First-principles data

formula, symmetry, method, atomic volume [Å³ per atom]
Zr4PdAu, I422, BLYP, 22